Calculated properties

r2SCAN+U run on Ni2Ag4F9 (C2/c) finished: magnetic moment per atom = 0.20 μ_B/atom